Computed values

blue gold (AuIn2) / PBEsol / ΔHf -0.25 eV per atom; vs experimental value: formation enthalpy = -18 kcal/mol (298.15 K)